gas-phase reaction Co(Me-amd)2 → Co(CH3NC(CH3)N)(Me-amd) + CH3, Me-amd: N,N'-dimethylacetamidinate by a collision-limit estimate on PBE0-D3(BJ) with Lindemann falloff (remark: not checked against measurements; a ground state's spin is unsure) -> log10 of the upper-bound rate coefficient in s⁻¹ (300 °C, 100 Pa N2 buffer gas) -10.5